Calculated properties

- orthorhombic TiMo5IrAg (Pmm2): LDA N(E) within ~0.4 eV of EF 1.010 states/eV per atom
- WIr2In (P4/mmm), Al substituting for In, 1 in 8: PBEsol N(E) within ~0.4 eV of EF 0.465 states/eV per atom